Computed values

Formula; System; Functional; Sphere-integrated magnetic moment on the Si after 54.55 fs [Bohr magnetons]; Sphere-integrated magnetic moment on the Si after 78.99 fs [Bohr magnetons]; Sphere-integrated magnetic moment on the Si after 111.68 fs [Bohr magnetons]
4H-SiC(000-1) (H-covered, one H atop each uppermost C); recoil ejection of Si from the surface, single recoil event of 17.81 eV, Si knocked outward at 0° to the surface normal, starting 1.70 Å below the highest atom, 4 Si-C bonds to the substrate, 0.98 nm² supercell at 0 K; r²SCAN molecular dynamics; 0.32; 0.56; 0.56